First-principles data

r²SCAN+rVV10 run on 1T-NbS2 (remark: doubtful: it includes the strain energy of another functional's geometry) finished: energy relative to the R3m structure = 20.23 meV/atom
TM run on rutile WO2 [P42/mnm] (remark: doubtful: it includes the strain energy of another functional's geometry) finished: energy relative to the R3m structure = 90.62 meV/atom